DFT results

Crystal  Symmetry  Method  Calculated smallest valence-to-conduction band separation at the same k-point [eV]
RbICl<sub>2</sub> (rubidium dichloroiodide)  R-3m  r2SCAN+rVV10  2.63